Computed values

Task: estimate the r2SCAN+rVV10 result for the (110) surface of Zn8Se7S (space group F-43m).
Answer: semilocal electron affinity 4.06 eV and semilocal ionisation energy 5.97 eV

Task: estimate the r2SCAN+rVV10 result for the wolframite-type TaScO4(010) surface (space group No. 13).
Answer: semilocal electron affinity 2.75 eV and semilocal ionisation energy 7.44 eV

Task: estimate the r2SCAN+rVV10 result for a (110) slab of cubic zinc beryllium telluride (Zn3BeTe4) (space group No. 215).
Answer: semilocal electron affinity 3.12 eV and semilocal ionisation energy 5.40 eV

Task: estimate the r2SCAN+rVV10 result for the CuPt-ordered GaAs0.5P0.5(11-20) surface (space group No. 160).
Answer: semilocal electron affinity 3.72 eV and semilocal ionisation energy 5.22 eV

Q: What does r2SCAN+rVV10 give for the monoclinic SnHgAg2Te3S(11-1) surface (space group No. 8) (remark: a learned potential puts a cut that couldn't be used 0.05 J/m² lower)?
A: The semilocal electron affinity is 4.86 eV and the semilocal ionisation energy is 5.11 eV.

Q: What does DFT-r2SCAN give for the rhombohedral Sr6CaHfB6O18(11-20) surface (space group No. 148) (remark: about 1.2 eV more on a face of like energy)?
A: The semilocal electron affinity is -0.91 eV and the semilocal ionisation energy is 4.41 eV.

Q: What does r2SCAN+rVV10 give for the (110) surface of ZnAlBS4 (space group I-4)?
A: The semilocal electron affinity is 3.61 eV and the semilocal ionisation energy is 6.99 eV.

Task: estimate the r2SCAN+rVV10 result for the orthorhombic NdOSe(100) surface (space group No. 64) (remark: about 0.9 eV less on a face of like energy; 4f levels left out).
Answer: semilocal electron affinity 4.05 eV and semilocal ionisation energy 4.79 eV

Task: estimate the r2SCAN+rVV10 result for the rhombohedral Ga4HgSb4Te(11-20) surface (space group No. 160).
Answer: semilocal electron affinity 4.45 eV and semilocal ionisation energy 4.67 eV

Q: What does r2SCAN+U+rVV10 give for the (100) surface of TbFeO3 (space group Pnma) (remark: about 0.7 eV less on a face of like energy; 4f levels left out)?
A: The semilocal electron affinity is 3.61 eV and the semilocal ionisation energy is 6.29 eV.

Q: What does r2SCAN+rVV10 give for the tetragonal SnGa4Sb2Te(110) surface (space group No. 121)?
A: The semilocal electron affinity is 4.20 eV and the semilocal ionisation energy is 4.64 eV.

Q: What does DFT-r2SCAN give for the monoclinic Y2GeO5(100) surface (space group No. 15) (remark: about 0.7 eV more on a face of like energy)?
A: The semilocal electron affinity is 1.66 eV and the semilocal ionisation energy is 6.36 eV.